* In₄AlN₂As₃ (112̄0) surface in R3m, no. 160, t_film = 3.9 Å: HSE12 computed direct gap E_g,dir 2.753 eV
* Ge₂Si (001) surface in C2, no. 5, H-capped slab of thickness 12.1 Å: HSE conduction band minimum below the vacuum level 3.46 eV
* WNiP in P31m, no. 157, S_P (3-fold site), substitution level 1/9: r²SCAN density of states N(E) averaged over approximately E_F ± 0.4 eV 0.571 states/eV per atom
* Sr₂ScPd₇P₃ in I4̄m2, no. 119: vdW-DF3-opt2 density of states N(E) averaged over approximately E_F ± 0.4 eV 0.416 states/eV per atom